Simulation summary

Formula	Space group	System	Functional	Remark	Isotropic ¹⁷O hyperfine coupling a [MHz]	Axial ¹⁷O hyperfine coupling b (A∥ = a + 2b) [MHz]	Quadrupole coupling eQVzz/h of ¹⁷O [MHz]	Net spin on the atom (in its Voronoi cell) [electrons]
alpha-quartz silicon(IV) oxide	P3<sub>2</sub>21	substitutional Re impurity at the Si site (ReSi), charge -1, spin 2, about C2 symmetry, nucleus: O with 1 Si at 1.58 Å and 1 Re at 1.97 Å, 1.97 Å from the atom with the most spin, mean of 2 alike	DD-PBE0 on HSE06 geometries	the ground state is unsure	-4.56	2.42	-3.92	0.165